MACE-MPA-0 (machine-learned potential) run on KTiO3 (C2/m) finished: formation enthalpy = -2.41 eV atom⁻¹
hybrid DFT (HSE06) run on Na2Hg2TeSe (C2/m) (remark: doubtful: it relaxed to a cell whose proportions differ from the given one's by over 8%) finished: formation enthalpy = -0.63 eV atom⁻¹
PBEsol+D3(BJ) run on Bi3SbSe2Te4 (Pm) finished: formation enthalpy = -0.26 eV atom⁻¹
DFT (r2SCAN) run on LiTlS2 (P-4m2) finished: formation enthalpy = -0.77 eV atom⁻¹
revTPSS run on YScCu6 (P4/mmm) finished: formation enthalpy = -0.07 eV atom⁻¹
PET-OMAD-S+D3(BJ) (machine-learned potential) run on CaGa2S2Te2 (C2) finished: formation enthalpy = -0.88 eV atom⁻¹
DFT-PBEsol run on CuHg2TlTe4 (Cm) finished: formation enthalpy = -0.09 eV atom⁻¹
SevenNet-l3i5 (machine-learned potential) run on TiCuGeSi (P4/nmm) finished: formation enthalpy = -0.40 eV atom⁻¹